DFT results

| compound | theory | remark | work of separation [J/m²] |
|---|---|---|---|
| orthorhombic NiGe(001) on a c-BN(100) substrate | r²SCAN+rVV10 | this method failed a lab check: work of separation | 2.26 |